Computed values

[rev-vdW-DF2] CH3CH(CH2)NC(CH3)O/Co(0001) adsorption system: minimum adsorbate–surface C–Co distance = 2.06 Å, minimum adsorbate–surface H–Co distance = 1.83 Å, minimum adsorbate–surface N–Co distance = 2.10 Å, minimum adsorbate–surface O–Co distance = 1.96 Å, d(C–H) in the adsorbate = 1.15 Å, maximum C-C bond length within the adsorbate = 1.54 Å